First-principles data

Task: estimate the r2SCAN result for hcp potassium [P6_3/mmc] (remark: doubtful).
Answer: E − E_bcc -5.96 meV per atom

Task: estimate the LDA result for Sm-type lithium (remark: doubtful: it includes the strain energy of another functional's geometry).
Answer: E − E_bcc -1.48 meV per atom